First-principles data

Formula	Symmetry	Case	Functional	Remark	Result	measured
Zn6S3Se2Te	R3m	-	Stillinger-Weber (force field)	-	volume 22.5 Å³ per atom	-
La<sub>2</sub>FeAlSe<sub>6</sub>	Fm-3m, No. 225	-	HSE06	doubtful: the run may have ended in a false, metastable or unconverged electronic or spin state	largest spin moment on one atom 3.572 μB	-
C<sub>10</sub>H<sub>2</sub>F<sub>4</sub>O<sub>2</sub>S	P-1, No. 2	at 2 gigapascals	evGW@r²SCAN	-	theoretical smallest direct gap 6.169 eV	-
Ni<sub>8</sub>AuAgSn<sub>2</sub>	P3m1, No. 156	-	HSE06	-	density of states within about 0.4 eV of the Fermi level 0.510 states/eV per atom	-
NiCu2	Cmmm	-	PET-OMat-S (machine-learned potential)	-	energy of formation 0.02 eV per atom	-
MnMoS<sub>4</sub>Cl	P4/nmm, No. 129	-	HSE06	-	theoretical band gap 0.00 eV	-
Ti<sub>2</sub>InN MAX phase	-	-2.4% strain applied along the [1-100] axis	LAK	-	theoretical band gap 0.00 eV	unstrained Ti2InN (Cr2AlC type, P63/mmc): band gap 0 eV (a metal, no gap)
Ti3TaMn4	Fmmm	-	PBEsol	-	volume 13.0 Å³ per atom	-